DFT results

We ran DFT-PBEsol on the (10-10) facet of Al6SbAs5 (P31m) (12.2 Å film) and found that its electron affinity is 3.96 eV.

We ran DFT (LDA) on a sheet of InS (P63/mmc) (4 layers) and found that its electron affinity is 5.12 eV.

Experiment gives the (110) surface of InSb (F-43m) an electron affinity of 4.59 eV (single crystal, (110) face, photoelectric threshold minus gap). When the (1 1 0) facet of zincblende InSb (F-43m) (4.7 Å film) is calculated with DFT-PBEsol, the electron affinity is 3.59 eV.

When SiO2 (amorphous) is measured, the electron affinity is 0.9 eV (298 K). When the (0 0 1) facet of low cristobalite (SiO2) (8.8 Å film) is calculated with HSE06@PBE, the electron affinity is 3.92 eV.

When the (0 0 1) facet of thenardite-type Ag2SO4 (9.2 Å film) is calculated with LAK, the electron affinity is 4.84 eV.

When a 2D slab of ordered Sn0.5Ge0.5Se (Pmc2_1) (1 layer) is calculated with HSE06@PBE (remark: doubtful), the electron affinity is 3.55 eV.

We ran DFT-PBEsol on the (110) surface of CdO (F-43m) (9.0 Å film) and found that its electron affinity is 5.25 eV.

Experiment gives GaSe (phase not stated) an electron affinity of 3.35 eV. We ran LAK on a 2D slab of β-GaSe (2 layers) and found that its electron affinity is 3.58 eV.

We ran DFT (LDA) on a 2D slab of ordered MoS1.5Se0.5 (Pmn2_1) (1 layer) (remark: doubtful) and found that its electron affinity is 4.52 eV.

We ran PBE+D3 on the (1 1 1) facet of antifluorite Na2S (Fm-3m) (3.8 Å film) and found that its electron affinity is 1.02 eV.

When the (11-20) facet of ordered Ga0.25Al0.75N (R-3m) (5.8 Å film) is calculated with DFT-PBE, the electron affinity is 4.40 eV.

We ran PW91 on the (100) surface of Na5Cl3I2 (C2/m) (12.3 Å film) and found that its electron affinity is 2.75 eV.

Measurements on CuInSe2 (chalcopyrite, I-42d) find an electron affinity of 4.6 eV (300 K). We ran DFT-PBE on the (11-20) facet of CuInSe2 (R3m) (4.1 Å film) and found that its electron affinity is 4.18 eV.

Experiment gives Ga2O3 (β) an electron affinity of 4 eV (bulk). When the (11-20) facet of Ga2O3 (R-3) (5.1 Å film) is calculated with DFT-PBE, the electron affinity is 5.05 eV.

We ran PBEsol+D3(BJ) on a 2D slab of LiBiCl2Br2 (Cmmm) (5 layers) and found that its electron affinity is 4.26 eV.

When the (0 1 0) facet of ordered Sn0.5Ge0.5Te (Cm) (8.6 Å film) is calculated with DFT-PBEsol, the electron affinity is 4.05 eV.

We ran DFT (r2SCAN) on the (100) surface of Cu2CdTiS4 (I-42m) (5.4 Å film) and found that its electron affinity is 4.62 eV.

As measured, AlN (wurtzite, P63mc) has an electron affinity of 1.9 eV (298 K). We ran RPBE on the (10-10) surface of wurtzite AlN (P63mc) (10.8 Å film) and found that its electron affinity is 2.84 eV.

We ran PBE+D3(BJ) on the (0 1 0) facet of In4GaP4As (Cm) (6.2 Å film) and found that its electron affinity is 4.48 eV.

When a 2D slab of PtS2 (P-3m1) (1 layer) is calculated with MS2, the electron affinity is 4.49 eV.

We ran hybrid DFT (HSE06) on the (1 1 0) facet of beta-HgS (4.2 Å film) and found that its electron affinity is 3.99 eV.

When a thin (0001)-oriented layer of Si3N4 (about 7 Å thick) is calculated with r2SCAN+rVV10, the electron affinity is 3.76 eV.

We ran DFT-PBEsol on the (1 1 0) facet of ordered PbS0.5Se0.5 (P2/m) (3.7 Å film) and found that its electron affinity is 3.77 eV.

We ran DFT-PBEsol on the (110) surface of NbN (I41md) (7.2 Å film) and found that its electron affinity is 2.77 eV.